With RPBE on rescaled r²SCAN geometries, we obtain for N at a vacancy trap on the B sublattice of HfB2 (hafnium diboride) (P6/mmm, #191) (remark: not checked against measurements) a log₁₀(N_vac/N_host) for a trapped N fraction of 0.5 at T = 100 °C of -37.7, a log₁₀(N_vac/N_host) for a trapped N fraction of 0.5 at T = 400 °C of -21.2 and a log₁₀(N_vac/N_host) for a trapped N fraction of 0.5 at T = 800 °C of -13.6.

Calculations on a freestanding (110) thin film (t = 3.11 nm) of CuAl2 (copper dialuminide) (I4/mcm, #140) (29 atomic layers, both faces Al-terminated and cut 1.35 Å above the next Al layer, with 4.9 F atoms/nm² adsorbed in an ordered layer on the top face, 300 K, current along [1-1-1]) with r²SCAN (remark: not checked against measurements) yield a ballistic-limit G/W (chemical potential shift Δμ = -0.2 eV) of 25.3 G₀/nm, a ballistic-limit G/W (chemical potential shift Δμ = -0.1 eV) of 26.3 G₀/nm, a ballistic-limit G/W (chemical potential shift Δμ = +0.1 eV) of 27.5 G₀/nm and a ballistic-limit G/W (chemical potential shift Δμ = +0.2 eV) of 26.7 G₀/nm.

With r²SCAN+rVV10, we obtain for a Si atom (bonded to 2 H and 2 I) of intact adsorbed SiH2I2 on amorphous Al2O3 bearing 7.2 fluorine atoms per square nanometer (coverage 0.90 per nm²) (remark: one small patch, and a learned potential made the glass; the surface is metastable, as it has a lower form) a silicon–hydrogen bond length of 1.47 angstrom, a d_min(Si–I) of 2.42 angstrom, a longest Si-I bond distance of 2.49 angstrom and a height above the topmost non-hydrogen atom of the adsorbate-free surface of 1.2 angstrom.

With HSE06 on r²SCAN geometries, we obtain for an O atom (bonded to 2 Ga and 1 Zn; 2.69 Å from the defect) at interstitial H (charge -1; as H on metal; nearest metals Ga at 1.5 Å, Ga at 2.5 Å, Ga at 2.8 Å, Ga at 3.0 Å and Ga at 3.1 Å) in non-crystalline Ga-Zn oxide of metal composition Ga:Zn = 2:1 (remark: such values missed their lab check; a learned potential made the glass; usually not the lowest form at this charge) a C_Q (e²qQ/h) of ¹⁷O of 5.15 MHz.

With r²SCAN, we obtain for Al substituting for La adjacent to Zr substituting for La in hexagonal lanthanum sesquioxide (P-3m1, #164) (charge -1, C1 symmetry, further mode above the host's phonon bands: the only one, largest on an O with 1 Zr, 3 La and 2 O as neighbours) a ν_harm of 594 cm-1.

Calculations on Co at the Σ3 (112)[1-10] symmetric tilt grain boundary in fcc Ir (substituting for Ir, 2.76 solute atoms per nm²) with PBEsol + Landauer transport (remark: the same calculation in r2SCAN missed its lab check on pure metals' clean boundaries; the functionals differ widely on the added resistance; what a magnetic solute adds depends strongly on the functional; the functionals differ on the solute's moment; may not be converged) yield a specific resistance, ↑ spin channel only of 1.33 fΩ m² and a specific resistance for spin-down electrons of 1.18 fΩ m².

Calculations on a 4-layer stack of H-MoTe2 in AbA BcB CaC BcB stacking (sites lettered from the bottom, anions in capitals) with rev-vdW-DF2 (remark: not checked against measurements; sensitive to the choice of valence shells) yield an E_b per interface of 22.79 meV/Å^2.

With optB88-vdW//rev-vdW-DF2, we obtain for the reaction 31 Ni(Me-amd)2(g) + 12 SiHCl3(g) → Ni31Si12(s) + 62 CH3NC(CH3)NCH2(g) + 19 H2(g) + 36 HCl(g) (Me-amd: N,N'-dimethylacetamidinate) (remark: this method missed its lab check, putting depositions too far uphill) a ZPE-uncorrected reaction energy (electronic energies only) of 66.76 eV, a free energy change of the reaction at 200 °C, 1 bar of each gas of 5.21 eV, a free energy change of the reaction at 300 °C, 1 bar of each gas of -5.55 eV and a free energy change of the reaction at 400 °C, 1 bar of each gas of -16.34 eV.

Calculations on an ideal TaN crystal with the WC structure (pulled normal to (0001) at 0 K with the lateral lattice held and no shear, in its smallest cell, which allows no slip, tension positive) with RPBE yield a σ_nn(ε = 18%) of 83.7 GPa, a σ_nn(ε = 21%) of 90.1 GPa, a σ_nn(ε = 24%) of 95.0 GPa, a σ_nn(ε = 27%) of 98.5 GPa, a σ_nn(ε = 30%) of 100.6 GPa and a σ_nn(ε = 33%) of 100.7 GPa.

With DD-RSH-CAM, we obtain for Au on Al's site in ScAl7N8 (Cm) (an ordered alloy, on the 2a site with 4 N neighbours at a mean 1.91 Å) (remark: spin-orbit coupling matters here, and is left out; less sure for a partly filled d or f shell; the carriers may be the host's own; a charge may not be stable) a trap level E_t − E_v (+4/+1) of 0.86 eV and a trap depth E_c − E_t (+4/+1) of 5.14 eV.

Calculations on a N interstitial adjacent to a N interstitial in wurtzite aluminium nitride (P63mc, #186) (charge -1, spin 1/2, about C1 symmetry, nucleus: Al with 5 N at 1.90 to 2.00 Å, 1.91 Å from the atom with the most spin) with DD-PBE0 on HSE06 geometries (remark: the isotropic part lacks core polarization) yield a ²⁷Al isotropic hyperfine coupling constant of 10.1 MHz and an axial part b of the aluminum-27 hyperfine interaction (A∥ = A_iso + 2b) of 3.90 MHz.

With harmonic transition-state theory on optB88-vdW//rev-vdW-DF2, we obtain for the reaction HfCp2N* + H* → HfCpN* + CpH* on Hf/N-terminated HfN(100) (remark: the same calculation in rev-vdW-DF2 missed its lab check on barriers; the saddle is only one stage's, and another may be higher; the barrier may be far too high, as the path may not begin at the reactant's lowest pose; DFT didn't follow the whole path) a log10 of the reverse rate constant in s⁻¹ at 300 °C, per site at unit coverages of 0.2.